Computed values

Task: estimate the GGA-PBEsol result for HfTiCN (R3m).
Answer: ρ0λ within the basal plane 9.618 10⁻¹⁶ Ω m² and ρλ along the c-axis 9.084 10⁻¹⁶ Ω m²

Q: What does GAM give for ordered In1.5Ga0.5NAs (Cm)?
A: The incompressibility is 66 GPa.

Q: What does r²SCAN give for NbCoSi (F-43m) (+3% uniaxial strain along [111]) (remark: without LO-TO splitting)?
A: The highest Γ-point phonon frequency is 335 1/cm.

Q: What does r²SCAN give for ordered In0.25Ga0.25Al0.5P0.5Sb0.5 (P2)?
A: The cell volume per atom is 25.9 Å3/atom.

Task: estimate the LDA result for ZnAlPSe (R3m) (remark: without LO-TO splitting).
Answer: highest Γ-point phonon frequency 443 1/cm

Q: What does PET-OMAD-S (machine-learned potential) give for ordered CdSe0.25Te0.75 (Pm) (-0.5% (001) biaxial strain)?
A: The cell volume per atom is 32.5 Å3/atom.

Q: What does r²SCAN give for In4Al2P3Sb3 (P3m1) (+1.6% uniaxial strain along [11-20]) (remark: without LO-TO splitting)?
A: The highest Γ-point phonon frequency is 424 1/cm.

Q: What does r²SCAN give for MnCoNiCd (F-43m)?
A: The lowest zone-center optical phonon frequency (negative if imaginary) is 180.2 1/cm.

Q: What does LDA give for Ru2Rh (P-6m2) (remark: doubtful: it includes the strain energy of another functional's geometry)?
A: The formation energy is 0.02 eV atom⁻¹.

Task: estimate the r²SCAN result for Ba2HgO2Cl2 (C2/m).
Answer: cell volume per atom 24.9 Å3/atom

Q: What does mTASK give for AgBGeO4 (I-4) (remark: doubtful)?
A: The directionally averaged hole effective mass (harmonic mean) is 2.204 m_0.

Q: What does r2SCAN+rVV10 give for PdNiSn4 (R-3m)?
A: The cell volume per atom is 21.1 Å3/atom.